Calculated properties

| Compound | Symmetry | System | Theory | Remark | Result |
|---|---|---|---|---|---|
| Ni3Ru3Mo2 | P-6m2, No. 187 | - | PET-OMat-S (machine-learned potential) | without LO-TO splitting | ω_max(Γ) 271 cm⁻¹ |
| BiAlTe | Cmc21, No. 36 | - | DFT-r2SCAN | - | mean density of states in a window of roughly ±0.2 eV centred on E_F 0.204 states/eV per atom |
| Ta2Nb2MoP5 | P-6m2 | P-6m2 order with 20% unlike pairs | AM05 | doubtful: it includes the strain energy of another functional's geometry | E_f -0.97 eV per atom |
| ZnCd6MgS8 | P-42m, No. 111 | at 2 GPa | DFT-HSE06 | - | computed lowest direct bandgap 2.612 eV |
| GaTaO4 | Cmmm | - | DFT-HSE06 | - | bulk modulus 215 GPa |
| Zr3Hf2N4 | P-3m1, No. 164 | - | DFT-PBEsol | - | V/N 12.9 Å³ per atom |
| AuIr3Y4 | P4/mmm, No. 123 | - | BLYP | doubtful | mean density of states in a window of roughly ±0.2 eV centred on E_F 0.471 states/eV per atom |
| In3MgBa | I-4m2, No. 119 | - | DFT-HSE06 | - | mean density of states in a window of roughly ±0.2 eV centred on E_F 0.263 states/eV per atom |